Simulation summary

(100) AgInS$_{2}$ surface (Pna2$_{1}$), d$_{slab}$ = 10.5 Å; DFT (PBEsol); EA 4.9 eV
(010) Ga$_{2}$NP surface (Cm), d$_{slab}$ = 5.3 Å; DFT-LDA; EA 4.6 eV
Ge6SnSe8 (R-3), sheet, 2 layers; HISS; EA 4.7 eV
GaAl2PSb2 (Imm2), (100) surface, 10.5 Å film; HSE06 hybrid DFT; EA 4.2 eV
(100) Ag$_{2}$AlBSe$_{4}$ surface (I-4), d$_{slab}$ = 11.5 Å; r2SCAN meta-GGA; EA 4.8 eV
(100) AgIn$_{2}$AsSe$_{2}$ surface (I-4m2), d$_{slab}$ = 4.3 Å; r2SCAN meta-GGA; EA 4.2 eV
BiTe$_{2}$Br$_{4}$ (P-1), two-dimensional crystal, number of layers: 2; DFT-LDA; EA 5.6 eV
TeAsI (P2$_{1}$/m), two-dimensional crystal, number of layers: 2; rMS-RPBEl; EA 4.2 eV